DFT results

* CuCdBi (F-43m): DFT (PBEsol) density of states within about 0.4 eV of the Fermi level 0.341 states/eV per atom
* CaPdIn (#157), neutral nitrogen interstitial, simulation box of 27 atoms: r2SCAN+SOC density of states within about 0.4 eV of the Fermi level 0.427 states/eV per atom
* C15 ZrMo2 (#227), molybdenum-site tungsten, dopant: W, 25%: DFT-LDA density of states within about 0.4 eV of the Fermi level 0.614 states/eV per atom
* CaRh2Si2 (#139), silicon-site gallium, 1/10 substitution: DFT (r2SCAN) density of states within about 0.4 eV of the Fermi level 0.326 states/eV per atom
* NiZn6 (#63): r2SCAN-L density of states within about 0.4 eV of the Fermi level 0.270 states/eV per atom
* Y3SnTe2 (C2/c), Se substituting for Te (site 2 of 2), 1 in 12: DFT (r2SCAN) density of states within about 0.4 eV of the Fermi level 0.313 states/eV per atom
* Nb6MnRh (#200), rhodium-site gold, 1/4 substitution: hybrid DFT (HSE06) density of states within about 0.4 eV of the Fermi level 0.592 states/eV per atom
* ZrZn3 (#194), zirconium-site niobium, 1/6 substitution: DFT (r2SCAN) density of states within about 0.4 eV of the Fermi level 0.371 states/eV per atom
* Ca2MgZnBi4 (#119): DFT (PBEsol) (remark: doubtful) density of states within about 0.4 eV of the Fermi level 0.189 states/eV per atom
* Pd2P (#225), palladium-site copper, 1/16 substitution: r2SCAN+SOC density of states within about 0.4 eV of the Fermi level 0.593 states/eV per atom
* Mn3FeNi12 (#65), neutral hydrogen interstitial, simulation box of 32 atoms: hybrid DFT (HSE06) density of states within about 0.4 eV of the Fermi level 0.188 states/eV per atom, spin polarisation near the Fermi level -0.04 %, net spin moment of the cell 46.1 μB, largest spin moment on one atom 3.884 μB
* IrPd3Ge2Si2 (#6), germanium-site tin (site 1 of 2), 1/8 substitution: hybrid DFT (HSE06) density of states within about 0.4 eV of the Fermi level 0.196 states/eV per atom